First-principles data

r²SCAN run on SrPb5Te6 in P-31m finished: isotropic aggregate VS = 1.680 km s⁻¹, elastic-constant Debye temperature TD = 168.9 K
HSE06 run on Hf2TiNbN4 in R3m, (11-20) surface, 4.7 Å film finished: workfunction = 3.33 eV